[PBEsol] Co3Cu2Be2Al2 in I4/mmm: mass density = 6.75 g/cm³, D(E_F) = 0.19 per eV per atom
[r2SCAN] Ca3Sb2I6 in R-3m, No. 166: conduction-band density of states effective mass = 0.31 m0, smallest principal value of the conduction-band effective mass tensor = 0.11 m0, energy of the next band above the CBM at the same k-point, relative to the CBM = 1.29 eV, hole density-of-states effective mass = 2.06 m0, lowest hole effective mass in any crystal direction = 1.75 m0, splitting between the top two valence bands at the VBM = 0.85 eV
[r2SCAN] Mg4As2N in I4/mmm, No. 139: formation energy per atom = -0.72 eV per atom
[r²SCAN+rVV10] K2TlTaS4 in P-421c, No. 114, treated as non-magnetic: mass density = 4.35 g/cm³, E_coh = 4.35 eV per atom
[r2SCAN] K4Sr2Sb2O in I4/mmm, No. 139: ε_inf = 6.02, frequency of the softest optical mode at the Brillouin-zone center = 67 cm^-1, maximum phonon frequency ω_max at Γ (with NAC) = 377 cm^-1, average frequency of the IR-active modes = 80 cm^-1
[r²SCAN, averaged at 300 K] ZnGa2SiN4 in I-42m, No. 121: mean hole effective mass m_h* = 1.57 m0
[r2SCAN] elpasolite K2NaAlF6: low-frequency dielectric constant = 6.1
[r²SCAN with independent particles and G0W0's gap, at long wavelengths] Ba3CaMoO7 in P21/m, gap: G0W0, wavelength: 589, thickness: 500: static refractive index in the independent-particle approximation = 2.05, IPA birefringence Δn(0) in the static limit = 0.024
[HSE06] AlVO4 in I41/a, No. 88: calculated smallest direct gap = 4.66 eV
[PBEsol] TlBa2PbO6 in R-3, No. 148: magnetic moment per atom = 0.00 μB per atom
[r2SCAN] LiNiRuGe in P4/nmm, No. 129: average volume per atom = 12.0 Å³/atom
[r2SCAN] Ca2ThS3 in C2/m: solar absorptance of a flat surface = 54 %, luminous transmittance in daylight (200 nm film) = 5 %